Q: What does HSE06 ΔSCF on r2SCAN+rVV10 geometries give for a C atom (in a molecule with no bond to the surface; bonded to 3 H and C; one of 4 alike) of intact adsorbed Ni(acac)2 on α-cristobalite SiO$_{2}$(101) slab with single (Q3) silanols at a coverage of 4.9 nm⁻² (surface concentration Γ = 0.61 nm⁻²) (remark: not checked against measurements)?
A: The core-level C 1s binding-energy shift (relative to C bonded to 3 H and C in gaseous Ni(acac)2) is 0.23 eV.

Q: What does PBEsol ΔSCF on r2SCAN+rVV10 geometries give for a C atom (in C16H41HfN4; bonded to 3 H and C; one of 8 alike) of reacted Hf(NEt2)4 (turned into C16H41HfN4 (with H from the slab, on O)) on HfO$_{2}$($\bar{1}$11) (monoclinic, hydroxylated, 2.3 terminal OH nm⁻² + 2.3 bridging OH nm⁻²) (surface concentration Γ = 0.57 nm⁻²) (remark: not checked against measurements; other products may be lower)?
A: The core-level C 1s binding-energy shift (relative to C bonded to 3 H and C in gaseous Hf(NEt2)4) is -0.66 eV.

Q: What does HSE06 ΔSCF on r2SCAN+rVV10 geometries give for a C atom (bonded to 3 H and N; one of 4 alike) of intact adsorbed SiMe2(NMe2)2 on clean ($\bar{1}$11) face of ZrO$_{2}$ in the monoclinic phase (surface concentration Γ = 0.75 nm⁻²) (remark: not checked against measurements)?
A: The C 1s binding energy shift relative to C bonded to 3 H and one N in gas-phase SiMe2(NMe2)2 is -0.02 eV.